First-principles data

| Crystal | Space group | Functional | Remark | Magnetic moment [μB/atom] |
|---|---|---|---|---|
| hexagonal WOs3B8 | P63/mmc, #194 | r2SCAN | - | 0.00 |
| rhombohedral CoCuSi4 | R-3m, #166 | r2SCAN | - | 0.00 |
| cubic Ru3Sn4Sb3 | Im-3m, #229 | r2SCAN | - | 0.00 |
| A15 Ta3Sb | - | PBEsol | - | 0.00 |
| hexagonal WRe2C | P63/mmc, #194 | r2SCAN | - | 0.00 |
| BeSiN2 | P41212 | HSE06 | - | 0.00 |
| monoclinic CaTi2SnO6 | P21/m, #11 | r2SCAN | - | 0.00 |
| rhombohedral ZnSc5N6 | R3m, #160 | r2SCAN | the magnetic order is undecided | 0.06 |
| tetragonal Sr5Bi2O2 | P4/mmm, #123 | r²SCAN+rVV10 | - | 0.00 |
| monoclinic Ag2CdGeTe3Se | Cm, #8 | r²SCAN+rVV10 | - | 0.00 |
| monoclinic PbTi2GeW2O12 | Pc, #7 | r2SCAN | - | 0.00 |
| orthorhombic NaCd2AlTe4 | Pmn21, #31 | r²SCAN+rVV10 | - | 0.00 |
| TiMoSb3 | P-4c2 | r2SCAN | - | 0.00 |
| cubic YCo2In | Fm-3m, #225 | r2SCAN | - | 0.00 |
| Hf4TeO11 | P-1 | HSE06 | - | 0.00 |
| rhombohedral Ca4ZrN3 | R-3m, #166 | r2SCAN | - | 0.00 |